Computed values

amorphous InGaZnO4 quenched at 3 K/ps, In atom (bonded to 6 O; 3.90 Å from the defect) at an O vacancy holding one H (charge +1; as H on metal; the missing O was bonded to 1 In, 1 Ga and 2 Zn; nearest metals Zn at 1.7 Å, Zn at 1.8 Å, Ga at 2.1 Å, In at 3.0 Å and Zn at 3.2 Å)
functional: DFT (r2SCAN)
remark: such values missed their lab check, which had only other elements; a learned potential made the glass; includes a lasting rearrangement of the glass
¹¹⁵In nuclear quadrupole coupling constant (C_Q): -215 MHz
asymmetry η_Q of the quadrupole coupling tensor: 0.58